First-principles data

We ran r²SCAN-D4//ωB97X-D3(BJ) on the gas-phase reaction CH3CH2SH + Si(OH)3(Si(OH)3) → SiH(OH)3 + Si(OH)3(SCH2CH3) (second reactant: a molecular model of an oxygen vacancy, which is an Si-Si bond; surface modeled: silica) (remark: not checked against measurements) and found that its enthalpy barrier at 298 K with respect to the free reactants on the singlet potential energy surface is 156.2 kJ mol⁻¹.
We ran PW6B95-D3(BJ)//ωB97X-D3(BJ) on the gas-phase protolysis Ti(N(CH3)2)4 + NH3 → Ti(N(CH3)2)3(NH2) + HN(CH3)2 (remark: the same calculation in ωB97M-V missed its lab check on activation energies) and found that its enthalpy barrier at 298 K with respect to the free reactants on the singlet potential energy surface is 51.3 kJ mol⁻¹.
When the gas-phase reaction MoCl5 + Si(NH2)(OSiH3)3 → Mo(NH2)Cl4 + SiCl(OSiH3)3 (second reactant: a molecular model of an amino group on oxide; surface modeled: silicon oxynitride) is calculated with r²SCAN-D4//ωB97X-D3(BJ) (remark: not checked against measurements), the ΔH‡(298 K) relative to separated reactants on the doublet surface is 8.4 kJ mol⁻¹.
When the gas-phase reaction SiH3Ph → SiH2 + C6H6 is calculated with CCSD(T)//PBE0-D3(BJ) (remark: not checked against measurements), the one-step activation enthalpy at 298 K is 279.1 kJ mol⁻¹.